Simulation summary

At the r2SCAN level, CuAu-ordered Ga0.5Al0.5N shows a relative energy vs. the Pmn21 polymorph of 10.16 meV atom⁻¹.
At the SCAN level, ordered Mg0.5Zn0.5O [R-3m, #166] (remark: doubtful: it includes the strain energy of another functional's geometry) shows a relative energy vs. the Pmn21 polymorph of 5.92 meV atom⁻¹.
At the PBE level, ordered ZnS0.5Se0.5 [P-4m2, #115] (remark: doubtful: it includes the strain energy of another functional's geometry) shows a relative energy vs. the Pmn21 polymorph of -3.51 meV atom⁻¹.